At the HSE06 + one-dimensional multiphonon theory level, rhodium substituting for indium (RhIn) in ZB InP (μ_tot(q = +2) = 0 μB, μ_tot(q = +1) = 1 μB) (remark: such values missed their lab check badly, and real capture can be far faster) shows a direct multiphonon capture cross-section at 300 K (hole capture at charge +1) of 1.7e-15 cm², a direct multiphonon capture cross-section at 150 K (hole capture at charge +1) of 1.2e-15 cm², a direct multiphonon capture cross-section at 450 K (hole capture at charge +1) of 1.9e-15 cm², a direct multiphonon capture coefficient at 300 K (hole capture at charge +1) of 2.4e-08 cm³/s and an activation energy of the capture cross-section near 300 K (hole capture at charge +1) of 0.01 eV.
At the DD-r2SCAN + one-dimensional multiphonon theory with HSE06 coupling level, nickel substituting for boron (NiB) in zincblende BAs (μ_tot(q = -1) = 2 μB, μ_tot(q = -2) = 1 μB) (remark: from an extrapolated curve; such values missed their lab check badly, and real capture can be far faster) shows a direct multiphonon capture cross-section at 300 K (electron capture at charge -1) of 4e-17 cm².
According to HSE06 + one-dimensional multiphonon theory, a nitrogen-site vacancy adjacent to hafnium substituting for silicon (VN–HfSi) in β-Si₃N₄ (3-fold Si-coordinated N site, mean distance 1.73 Å, total magnetic moment 0 μB for q = -1 and 1 μB for q = -2, metastable configuration for q = -2) (remark: other routes probably dominate; such values missed their lab check badly, and real capture can be far faster) has a direct multiphonon capture cross-section at 300 K (electron capture at charge -1) of 2.2e-21 cm², a direct multiphonon capture cross-section at 150 K (electron capture at charge -1) of 3.4e-22 cm², a direct multiphonon capture cross-section at 450 K (electron capture at charge -1) of 5.1e-21 cm², a direct multiphonon capture coefficient at 300 K (electron capture at charge -1) of 3.1e-14 cm³/s and an activation energy of the capture cross-section near 300 K (electron capture at charge -1) of 0.06 eV.
At the r2SCAN + one-dimensional multiphonon theory with HSE06 coupling level, ruthenium at an interstitial site (Ruᵢ) in ZB GaAs (μ_tot(q = +2) = 0 μB, μ_tot(q = +1) = 1 μB) (remark: the carrier changes its orbital on the way; other routes probably dominate; such values missed their lab check badly, and real capture can be far faster) shows a direct multiphonon capture cross-section at 300 K (hole capture at charge +1) of 4.1e-19 cm².
According to DD-r2SCAN + one-dimensional multiphonon theory with HSE06 coupling, rhenium substituting for gallium (ReGa) in zincblende GaP (μ_tot(q = +1) = 1 μB, μ_tot(q = 0) = 0 μB) (remark: from an extrapolated curve; other routes probably dominate; such values missed their lab check badly, and real capture can be far faster) has a direct multiphonon capture cross-section at 300 K (hole capture at charge 0) of 9.8e-21 cm².
At the r2SCAN + one-dimensional multiphonon theory with HSE06 coupling level, a tellurium-site vacancy (VTe) in cubic ZnTe (μ_tot(q = +2) = 0 μB, μ_tot(q = +1) = 1 μB) (remark: one charge is never the lowest (negative U); one vibration describes it poorly; such values missed their lab check badly, and real capture can be far faster) shows a direct multiphonon capture cross-section at 300 K (hole capture at charge +1) of 5.6e-17 cm².
According to DD-r2SCAN + one-dimensional multiphonon theory with HSE06 coupling, beryllium substituting for aluminum (BeAl) in α-Al₂O₃ (μ_tot(q = +2) = 3 μB, μ_tot(q = +1) = 2 μB) (remark: the spin is unsure; the carrier changes its orbital on the way; such values missed their lab check badly, and real capture can be far faster) has a direct multiphonon capture cross-section at 300 K (hole capture at charge +1) of 2.2e-17 cm².
According to HSE06 + one-dimensional multiphonon theory, carbon substituting for oxygen (CO) in ferroelectric orthorhombic HfO₂ (3-fold Hf-coordinated O site, mean distance 2.10 Å, total magnetic moment 1 μB for q = +1 and 0 μB for q = 0, metastable configuration for q = +1) (remark: other routes probably dominate; depends on where the coupling is taken; such values missed their lab check badly, and real capture can be far faster) has a direct multiphonon capture cross-section at 300 K (electron capture at charge +1) of 5.6e-23 cm², a direct multiphonon capture cross-section at 150 K (electron capture at charge +1) of 4.6e-24 cm², a direct multiphonon capture cross-section at 450 K (electron capture at charge +1) of 8.9e-22 cm², a direct multiphonon capture coefficient at 300 K (electron capture at charge +1) of 4.7e-16 cm³/s and an activation energy of the capture cross-section near 300 K (electron capture at charge +1) of 0.15 eV.
At the HISS + one-dimensional multiphonon theory with HSE06 coupling level, manganese substituting for zirconium (MnZr) in monoclinic ZrO₂ (μ_tot(q = +1) = 4 μB, μ_tot(q = 0) = 3 μB) (remark: the spin is unsure; the host also self-traps holes; near or past the s-wave limit, so it only shows fast capture; such values missed their lab check badly, and real capture can be far faster) shows a direct multiphonon capture cross-section at 300 K (hole capture at charge 0) of 4.3e-14 cm².
At the DD-r2SCAN + one-dimensional multiphonon theory with HSE06 coupling level, iron substituting for hafnium (FeHf) in ordered Hf₀.₅Zr₀.₅O₂ (Pc) (μ_tot(q = -1) = 5 μB, μ_tot(q = -2) = 4 μB) (remark: from an extrapolated curve; such values missed their lab check badly, and real capture can be far faster) shows a direct multiphonon capture cross-section at 300 K (electron capture at charge -1) of 1.3e-22 cm².
At the DD-r2SCAN + one-dimensional multiphonon theory with HSE06 coupling level, nitrogen substituting for oxygen (NO) in tetragonal GeO₂ (total magnetic moment 1 μB for q = +2 and 0 μB for q = +1, metastable configuration at q = +2) (remark: one charge is never the lowest (negative U); other routes probably dominate; such values missed their lab check badly, and real capture can be far faster) shows a direct multiphonon capture cross-section at 300 K (electron capture at charge +2) of 2.5e-18 cm².
According to HISS + one-dimensional multiphonon theory with HSE06 coupling, Sn on Si's site next to interstitial N in diamond cubic Si (Fd-3m) (net spin 1 μB at charge 0 and 0 μB at charge -1, in a metastable form at charge 0) (remark: such values missed their lab check badly, and real capture can be far faster) has a direct multiphonon capture cross-section at 300 K (electron capture at charge 0) of 7.7e-15 cm².
At the r2SCAN + one-dimensional multiphonon theory with HSE06 coupling level, fluorine substituting for nitrogen adjacent to beryllium substituting for gallium (FN–BeGa) in hexagonal GaN (μ_tot(q = 0) = 1 μB, μ_tot(q = -1) = 0 μB) (remark: one charge is never the lowest (negative U); from an extrapolated curve; other routes probably dominate; such values missed their lab check badly, and real capture can be far faster) shows a direct multiphonon capture cross-section at 300 K (hole capture at charge -1) of 4.3e-18 cm².
According to HSE06 + one-dimensional multiphonon theory, iron substituting for titanium (FeTi) in rutile (TiO₂) (μ_tot(q = 0) = 4 μB, μ_tot(q = -1) = 5 μB) (remark: depends on the cell's size; such values missed their lab check badly, and real capture can be far faster) has a direct multiphonon capture cross-section at 300 K (electron capture at charge 0) of 4.6e-21 cm², a direct multiphonon capture cross-section at 150 K (electron capture at charge 0) of 7.6e-22 cm², a direct multiphonon capture cross-section at 450 K (electron capture at charge 0) of 2.3e-20 cm², a direct multiphonon capture coefficient at 300 K (electron capture at charge 0) of 5.7e-14 cm³/s and an activation energy of the capture cross-section near 300 K (electron capture at charge 0) of 0.09 eV.
According to DD-r2SCAN + one-dimensional multiphonon theory with HSE06 coupling, manganese substituting for hafnium (MnHf) in hafnon (HfSiO₄) (μ_tot(q = 0) = 3 μB, μ_tot(q = -1) = 4 μB) (remark: from an extrapolated curve; other routes probably dominate; such values missed their lab check badly, and real capture can be far faster) has a direct multiphonon capture cross-section at 300 K (hole capture at charge -1) of 1.4e-19 cm².
At the HSE06 + one-dimensional multiphonon theory level, osmium substituting for indium (OsIn) in bixbyite In₂O₃ (6-fold O-coordinated In site, mean distance 2.19 Å, total magnetic moment 2 μB for q = +3 and 3 μB for q = +2, metastable configuration for q = +2) (remark: from an extrapolated curve; other routes probably dominate; such values missed their lab check badly, and real capture can be far faster) shows a direct multiphonon capture cross-section at 300 K (electron capture at charge +3) of 1.6e-18 cm², a direct multiphonon capture cross-section at 150 K (electron capture at charge +3) of 2.1e-18 cm², a direct multiphonon capture cross-section at 450 K (electron capture at charge +3) of 1.4e-18 cm², a direct multiphonon capture coefficient at 300 K (electron capture at charge +3) of 4.1e-11 cm³/s and an activation energy of the capture cross-section near 300 K (electron capture at charge +3) of -0.01 eV.